- (001)-oriented tetragonal Cu6Cs2P5 surface [I4/mmm, no. 139]: r2SCAN surface energy σ 0.3 J/m2
- tetragonal W8Ti [I4/mmm, no. 139]: r2SCAN bulk modulus K 294 GPa
- cubic Na3LiMgS3O12 [Ia-3, no. 206]: HSE06 calculated direct band gap 7.40 eV
- tetragonal Ni12V3Ti [P4/mmm, no. 123]: r2SCAN, from the Fermi surface direction-averaged plasma frequency 3.65 eV
- SnGe25Si14 [P-4], (130) surface: r2SCAN (remark: may be polar) surface energy σ 1.3 J/m2
- BaSc2Se4 [Pnma]: r2SCAN+rVV10 bulk modulus K 63 GPa
- Ni3PdAu2 [C2/m]: r2SCAN max. atomic moment 0.95 Bohr magnetons, μ_0M_s 0.35 T, abs(P(E_F)) 59 %, energy of the lowest non-ferromagnetic order relative to the ferromagnetic state 9 meV per magnetic atom
- monoclinic indium selenochloride [P21/c, no. 14], Zn_In defect: the study of a defect (r2SCAN+rVV10, along one configuration coordinate) Huang-Rhys factor of the defect 39.4
- orthorhombic Au3Pt4Pd2 [Immm, no. 71]: r2SCAN (remark: the magnetic order is undecided) total magnetic moment per atom 0.1 μ_B/atom
- hexagonal Re4V3N6 [P-6m2, no. 187]: PBEsol total magnetic moment per atom 0.0 μ_B/atom
- orthorhombic CuSbSe [Pnma, no. 62]: r2SCAN atomic volume 25 Å³ per atom
- hexagonal Pd2Ba3 [P63/mmc, no. 194]: r2SCAN atomic volume 36 Å³ per atom